[TASK] Al2Se5 (C2/m, no. 12), two-dimensional crystal, number of layers: 2: calculated direct band gap = 2.205 eV
[HSE06] TlIO4 (thallium periodate) (I41/a, no. 88), (001)-oriented surface, 12.6 Å thick: calculated direct band gap = 3.903 eV